Simulation summary

| Formula | Symmetry | Method | Remark | Formation energy [eV/atom] | expt. |
|---|---|---|---|---|---|
| Sc4Ag2InAl | R-3m | DFT (PBEsol) | - | -0.4 | - |
| Ca4Ru4BC3 | I4mm | SCAN | doubtful: it includes the strain energy of another functional's geometry | -0.1 | - |
| coesite (SiO2) | C2/c | r2SCAN+rVV10 | doubtful: it includes the strain energy of another functional's geometry | -3.0 | formation enthalpy -907.6 kJ/mol (coesite, 298 K, assessed for consistency with phase equilibria) |
| Al2Te5 | I4/m | DFT (PBEsol) | - | -0.3 | - |
| Sn3SiSe5O3 | C2 | SCAN+rVV10 | doubtful: it includes the strain energy of another functional's geometry | -0.5 | - |
| Sc2NS | P63/mmc | r2SCAN+D3(BJ) | - | -2.2 | - |
| Ag8In3 | C2/m | OFR2 | doubtful: it includes the strain energy of another functional's geometry | 0.0 | - |
| Fe3Pt4Ni2 | C2/m | DFT (PBEsol) | - | -0.2 | - |
| TiCu2 | P6/mmm | DFT (r2SCAN) | - | -0.1 | - |
| Sr2RuGa | R3m | DFT (r2SCAN) | - | -0.2 | - |
| GeSeTe | Pmm2 | vdW-DF3-opt2 | doubtful: it includes the strain energy of another functional's geometry | 0.0 | - |
| Li4V4Os4Sn3Pb | P-43m | SOGGA | - | -0.1 | - |
| Co3RhCu4Al8 | Imm2 | PET-OMat-S (machine-learned potential) | - | -0.5 | - |
| SrGa2Si2 | P-3m1 | DFT (LDA) | doubtful: it includes the strain energy of another functional's geometry | -0.3 | - |
| RhZnSb | F-43m | r2SCAN+D3(BJ) | - | -0.4 | - |
| Mn2Fe | C2/m | BEEF-vdW | doubtful: it includes the strain energy of another functional's geometry | 0.1 | - |
| ordered Ta0.5Nb0.5 | R-3m | DFT (r2SCAN) | - | 0.1 | - |
| BaPdCl4 | Pbcn | r2SCAN+D3(BJ)-ATM | - | -1.8 | - |
| Ta2CuCo3Al3 | Amm2 | MACE-MPA-0 (machine-learned potential) | - | -0.3 | - |
| NaLiH6Si4O12 | Cc | DFT (r2SCAN) | - | -2.2 | - |
| CaNbB4 | P6/mmm | DFT (LDA) | doubtful: it includes the strain energy of another functional's geometry | -0.6 | - |
| Cu3Au5In | Cm | PET-MAD-S 1.6 (machine-learned potential) | - | 0.0 | - |
| CuAg6Pd5Sn4 | Fmm2 | hybrid DFT (HSE06) | doubtful: it includes the strain energy of another functional's geometry | -0.3 | - |
| Hf4CuZn3 | P4/mmm | BEEF-vdW | doubtful: it includes the strain energy of another functional's geometry | -0.1 | - |
| Ti2V2GaS8 | Imm2 | DFT (r2SCAN) | - | -1.4 | - |
| BaSrCu2O3 | P-1 | DFT (PBEsol) | - | -1.7 | - |
| Au2Ag7Ga2 | C2/m | vdW-DF2 | doubtful: it includes the strain energy of another functional's geometry | 0.2 | - |
| Mg4GaSn5 | P4/mmm | WC | doubtful: it includes the strain energy of another functional's geometry | -0.1 | - |
| Sc8C2O | C2/m | DFT (PBEsol) | - | -0.8 | - |
| Sr4Mg4GaSiSn2 | Pm | r2SCAN+rVV10 | - | -0.6 | - |
| Y3Cu4Si2 | C2/m | DFT (r2SCAN) | - | -0.6 | - |
| Au2AsPO8 | P-4 | MACE-MPA-0 (machine-learned potential) | - | -1.1 | - |